Computed values

r2SCAN with a full core hole run on amorphous InGaZnO4 with a low mass density of 5.24 g cm⁻³, O atom (neighbours Ga at 1.89 Å (which has 4 O), In at 2.03 Å (4 O), Zn at 2.09 Å (4 O); 2.01 Å from the defect) at an O vacancy (charge 0; the missing O was bonded to 1 In, 2 Ga and 1 Zn; nearest metals Zn at 1.7 Å, Ga at 1.8 Å, Ga at 1.9 Å, In at 2.5 Å and Zn at 3.7 Å), spectrum broadened by 1 eV, photon energies calibrated using the experimental ZnO peak (remark: such values missed their lab check; a learned potential made the glass) finished: X-ray absorption onset E_onset at the O K edge (0.25 Mb criterion) = 530.79 eV, O K-edge XAS intensity-weighted average energy (IWAE, 528–548 eV) = 538.52 eV, O K-edge NEXAFS peak position (1st of 3) = 532.3 eV, energy of the 2nd of 3 maxima in the oxygen K-edge X-ray absorption spectrum = 536.3 eV, hν at O K-edge XAS peak 3 of 3 = 538.6 eV